Calculated properties

We ran HSE06 on r2SCAN geometries on an O atom (bonded to 2 In and 2 Zn; 2.69 Å from the defect) at interstitial H (charge -1; as H on metal; nearest metals Ga at 1.6 Å, Zn at 1.8 Å, Ga at 3.0 Å, Zn at 3.2 Å and Ga at 3.3 Å) in low-density a-InGaZnO4 (ρ = 5.24 g/cm³) (remark: such values missed their lab check; a learned potential made the glass; usually not the lowest form at this charge) and found that its ¹⁷O quadrupolar coupling constant C_Q is -2.62 MHz.

When the reaction O-H* + HfCp(NMe2)3 → O-Hf(NMe2)3* + CpH (HfCp(NMe2)3 = (cyclopentadienyl)tris(dimethylamido)hafnium) on OH-terminated amorphous SiO2 (4.1 OH nm⁻²) (A = 1.45 nm², P = 10 Pa) is calculated with transition-state theory on rev-vdW-DF2//r2SCAN+rVV10 (remark: this method missed its lab check on sticking probabilities; a lower path may exist; includes a surface proton's move; one patch of a glass that a learned potential made; the slab has a lower form; with estimated vibrations), the log10 of net reaction events per site per second at 150 °C, disregarding competing reactions is -11.4, the log10 of net reaction events per site per second at 250 °C, disregarding competing reactions is -10.2, the log10 of net reaction events per site per second at 350 °C, disregarding competing reactions is -9.3 and the log10 of net reaction events per site per second at 450 °C, disregarding competing reactions is -8.7.